Computed values

| formula | space group | system | theory | ionization potential [eV] |
|---|---|---|---|---|
| BaBiCu (1 1 0) surface | I4<sub>1</sub>md | 5.0 Å film | GGA-PBEsol | 3.52 |